First-principles data

Compound	System	Functional	Remark	Result
amorphous In-Ga-O with In:Ga = 1:5	In atom (bonded to 5 O; 3.87 Å from the defect) at an O vacancy holding two H (charge +2; as one H on metal and a hydroxyl; the missing O was bonded to 3 Ga; nearest metals Ga at 1.9 Å, Ga at 2.2 Å, Ga at 2.3 Å, In at 3.5 Å and Ga at 3.7 Å)	HSE06 on r²SCAN geometries	such values missed their lab check, which had only other elements; a learned potential made the glass	¹¹⁵In C_Q -307 MHz
amorphous In-Zn oxide (In:Zn = 2:1)	In atom (bonded to 5 O; 3.34 Å from the defect) at an O vacancy holding two H (charge 0; as two H on metals; the missing O was bonded to 3 In and 1 Zn; nearest metals In at 2.0 Å, In at 2.1 Å, In at 2.4 Å, Zn at 2.7 Å and In at 3.3 Å)	r2SCAN	such values missed their lab check, which had only other elements; a learned potential made the glass	¹¹⁵In C_Q -177 MHz; quadrupolar asymmetry parameter ηQ 0.71
amorphous In-Ga-O with In:Ga = 2:1	In atom (bonded to 5 O; to 6 O without the defect; 3.92 Å from the defect) at an O vacancy (charge 0; the missing O was bonded to 2 In and 2 Ga; nearest metals In at 1.8 Å, Ga at 1.8 Å, In at 2.1 Å, Ga at 2.3 Å and Ga at 3.7 Å)	r2SCAN	such values missed their lab check, which had only other elements; a learned potential made the glass	¹¹⁵In C_Q 371 MHz; quadrupolar asymmetry parameter ηQ 0.45
amorphous In-Ga-O with In:Ga = 1:2	In atom (bonded to 5 O; 3.64 Å from the defect) at an O vacancy holding two H (charge +2; as one H on metal and a hydroxyl; the missing O was bonded to 3 Ga; nearest metals Ga at 1.8 Å, Ga at 2.3 Å, Ga at 2.7 Å, Ga at 3.0 Å and Ga at 3.0 Å)	LAK on r²SCAN geometries	such values missed their lab check, which had only other elements; a learned potential made the glass; the sign means little, as η is near 1	¹¹⁵In C_Q 276 MHz
amorphous In-Ga-Zn-O (In:Ga:Zn = 3:1:1)	In atom (bonded to 5 O; 3.88 Å from the defect) at an O vacancy (charge +2; the missing O was bonded to 1 In and 2 Ga; nearest metals Ga at 2.1 Å, Ga at 2.2 Å, In at 2.8 Å, In at 3.4 Å and In at 3.5 Å)	LAK on r²SCAN geometries	such values missed their lab check, which had only other elements; a learned potential made the glass	¹¹⁵In C_Q 141 MHz
amorphous In-Zn-O with In:Zn = 5:1	In atom (bonded to 6 O at 2.06 to 2.50 Å), quenched structure 7, no defects	LAK on r²SCAN geometries	such values missed their lab check, which had only other elements; a learned potential made the glass	¹¹⁵In C_Q 281 MHz
amorphous In-Ga-O with In:Ga = 3:1	In atom (with a share of the trapped electrons; neighbours O at 2.14, 2.19, 2.22 and 2.32 Å; nearest metal In at 2.96 Å; 2.68 Å from the defect) at interstitial H (charge -1; as a hydroxyl; nearest metals Ga at 2.4 Å, In at 2.6 Å, In at 2.7 Å, In at 2.8 Å and In at 2.9 Å)	LAK on r²SCAN geometries	such values missed their lab check, which had only other elements; a learned potential made the glass; metals trap two of the electrons, and in HSE06 such forms are almost never as stable as charge +1; includes a lasting rearrangement of the glass; the sign means little, as η is near 1	¹¹⁵In C_Q 275 MHz; quadrupolar asymmetry parameter ηQ 0.93
amorphous In2O3	In atom (bonded to 5 O; to 6 O without the defect; 3.04 Å from the defect) at interstitial H (charge +1; as a hydroxyl; nearest metals In at 2.5 Å, In at 2.6 Å, In at 2.7 Å, In at 2.8 Å and In at 3.0 Å)	LAK on r²SCAN geometries	such values missed their lab check, which had only other elements; a learned potential made the glass	¹¹⁵In C_Q -125 MHz
amorphous In-Ga-Zn-O (In:Ga:Zn = 1:4:1)	In atom (bonded to 6 O; 4.00 Å from the defect) at an O vacancy holding two H (charge +2; as one H on metal and a hydroxyl; the missing O was bonded to 2 Ga and 1 Zn; nearest metals Ga at 1.8 Å, Ga at 1.9 Å, Zn at 2.6 Å, Ga at 2.9 Å and Ga at 3.7 Å)	HSE06 on r²SCAN geometries	such values missed their lab check, which had only other elements; a learned potential made the glass	¹¹⁵In C_Q -265 MHz
amorphous In-Ga-Zn oxide (In:Ga:Zn = 2:3:1)	In atom (bonded to 5 O; 3.46 Å from the defect) at an O vacancy holding one H (charge +1; as H on metal; the missing O was bonded to 1 In, 2 Ga and 1 Zn; nearest metals Ga at 1.8 Å, Zn at 2.2 Å, In at 2.4 Å, Ga at 3.1 Å and Zn at 3.5 Å)	LAK on r²SCAN geometries	such values missed their lab check, which had only other elements; a learned potential made the glass; includes a lasting rearrangement of the glass; the sign means little, as η is near 1	¹¹⁵In C_Q -119 MHz
amorphous In-Ga-Zn-O (In:Ga:Zn = 4:1:1)	In atom (bonded to 6 O; 3.59 Å from the defect) at an O vacancy (charge 0; the missing O was bonded to 3 In and 1 Zn; nearest metals In at 1.9 Å, In at 2.2 Å, Zn at 2.5 Å, In at 2.6 Å and Ga at 3.2 Å)	r2SCAN	such values missed their lab check, which had only other elements; a learned potential made the glass	¹¹⁵In C_Q 250 MHz; quadrupolar asymmetry parameter ηQ 0.83
amorphous In-Zn-O with In:Zn = 1:2	In atom (bonded to 6 O; 3.92 Å from the defect) at an O vacancy (charge +2; the missing O was bonded to 2 In and 1 Zn; nearest metals In at 2.1 Å, Zn at 2.2 Å, In at 2.3 Å, Zn at 2.6 Å and Zn at 3.2 Å)	r2SCAN	such values missed their lab check, which had only other elements; a learned potential made the glass	¹¹⁵In C_Q 202 MHz; quadrupolar asymmetry parameter ηQ 0.66
amorphous In-Ga-Zn-O (In:Ga:Zn = 10:1:1)	In atom (bonded to 5 O; 3.94 Å from the defect) at an O vacancy (charge 0; the missing O was bonded to 4 In; nearest metals In at 1.8 Å, In at 2.0 Å, In at 2.4 Å, In at 2.7 Å and In at 3.9 Å)	HSE06 on r²SCAN geometries	such values missed their lab check, which had only other elements; a learned potential made the glass	¹¹⁵In C_Q -142 MHz
amorphous In-Zn-O with In:Zn = 1:3	In atom (with a share of the trapped electrons; neighbours O at 2.15, 2.15, 2.23 and 2.34 Å; nearest metal Zn at 2.70 Å; 2.08 Å from the defect) at an O vacancy (charge 0; the missing O was bonded to 2 In and 1 Zn; nearest metals Zn at 1.2 Å, In at 1.9 Å, In at 2.1 Å, Zn at 3.2 Å and Zn at 3.4 Å)	HSE06 on r²SCAN geometries	such values missed their lab check, which had only other elements; a learned potential made the glass	¹¹⁵In C_Q -226 MHz; quadrupolar asymmetry parameter ηQ 0.29
amorphous In-Ga-Zn oxide (In:Ga:Zn = 5:1:6)	In atom (bonded to 5 O and 1 H; to 5 O without the defect; 2.00 Å from the defect) at an O vacancy with one H 2.1 Å away (charge -1; as H on metal; the missing O was bonded to 2 In and 2 Zn; the metals nearest to the vacant site are In at 1.4 Å, Zn at 2.2 Å, Zn at 2.6 Å, Zn at 2.7 Å and In at 2.7 Å)	r2SCAN	such values missed their lab check, which had only other elements; a learned potential made the glass; the structure isn't a minimum in HSE06; it may ionize in a larger cell; metals trap two of the electrons, and in HSE06 such forms are almost never as stable as charge +1; the sign means little, as η is near 1	¹¹⁵In C_Q 105 MHz; quadrupolar asymmetry parameter ηQ 0.99
amorphous In-Zn-O with In:Zn = 1:1	In atom (bonded to 6 O at 2.11 to 2.40 Å), quenched structure 5, no defects	LAK on r²SCAN geometries	such values missed their lab check, which had only other elements; a learned potential made the glass	¹¹⁵In C_Q -205 MHz
amorphous In-Ga-Zn-O (In:Ga:Zn = 2:1:2)	In atom (bonded to 5 O; to 6 O without the defect; 3.76 Å from the defect) at an O vacancy holding one H (charge +1; as H on metal; the missing O was bonded to 3 In and 1 Zn; nearest metals In at 1.8 Å, Zn at 2.0 Å, In at 2.2 Å, Ga at 3.5 Å and Zn at 3.7 Å)	HSE06 on r²SCAN geometries	such values missed their lab check, which had only other elements; a learned potential made the glass; includes a lasting rearrangement of the glass	¹¹⁵In C_Q -380 MHz
amorphous In-Ga-Zn-O (In:Ga:Zn = 1:3:2)	In atom (bonded to 5 O; 3.88 Å from the defect) at interstitial H (charge +1; as a hydroxyl; nearest metals Zn at 2.3 Å, In at 2.6 Å, Ga at 2.8 Å, Zn at 2.9 Å and Ga at 2.9 Å)	r2SCAN	such values missed their lab check, which had only other elements; a learned potential made the glass; includes a lasting rearrangement of the glass; the sign means little, as η is near 1	¹¹⁵In C_Q -194 MHz; quadrupolar asymmetry parameter ηQ 0.92
amorphous In-Ga-Zn oxide (In:Ga:Zn = 2:1:3)	In atom (bonded to 5 O at 2.06 to 2.21 Å), defect-free, quenched sample 7	LAK on r²SCAN geometries	such values missed their lab check, which had only other elements; a learned potential made the glass; the sign means little, as η is near 1	¹¹⁵In C_Q -200 MHz
amorphous In-Ga-Zn oxide (In:Ga:Zn = 1:2:1)	In atom (bonded to 5 O; 3.23 Å from the defect) at an O vacancy with one H 3.3 Å away (charge -1; as H on metal; the missing O was bonded to 2 Ga and 1 Zn; the metals nearest to the vacant site are In at 1.5 Å, Ga at 1.8 Å, Zn at 2.1 Å, In at 3.2 Å and Ga at 3.3 Å)	HSE06 on r²SCAN geometries	such values missed their lab check, which had only other elements; a learned potential made the glass; metals trap two of the electrons, and in HSE06 such forms are almost never as stable as charge +1	¹¹⁵In C_Q 251 MHz
amorphous In-Ga-Zn-O (In:Ga:Zn = 2:1:1)	In atom (bonded to 6 O at 2.04 to 2.53 Å), quenched structure 8, no defects	r²SCAN with semicore states	such values missed their lab check, which had only other elements; a learned potential made the glass	¹¹⁵In C_Q -289 MHz
melt-quenched amorphous InGaZnO4 (quench rate 3 K/ps)	In atom (bonded to 5 O at 2.06 to 2.27 Å), quenched structure 6, no defects	r²SCAN with semicore states	such values missed their lab check, which had only other elements; a learned potential made the glass	¹¹⁵In C_Q -249 MHz
amorphous In-Ga-Zn-O (In:Ga:Zn = 1:3:6)	In atom (neighbours O at 2.06, 2.07, 2.15, 2.17 and 2.62 Å; nearest metal Ga at 2.93 Å; 2.51 Å from the defect) at an O vacancy (charge +2; the missing O was bonded to 1 In, 1 Ga and 2 Zn; nearest metals Ga at 2.2 Å, Zn at 2.2 Å, Zn at 2.3 Å, In at 2.5 Å and Zn at 2.9 Å)	HSE06 on r²SCAN geometries	such values missed their lab check, which had only other elements; a learned potential made the glass	¹¹⁵In C_Q -330 MHz; quadrupolar asymmetry parameter ηQ 0.08
amorphous In-Ga-Zn-O (In:Ga:Zn = 1:1:4)	In atom (bonded to 5 O; 2.55 Å from the defect) at interstitial H (charge +1; as a hydroxyl; nearest metals Zn at 2.4 Å, In at 2.5 Å, Zn at 2.5 Å, In at 2.6 Å and Zn at 2.7 Å)	LAK on r²SCAN geometries	such values missed their lab check, which had only other elements; a learned potential made the glass; includes a lasting rearrangement of the glass	¹¹⁵In C_Q 201 MHz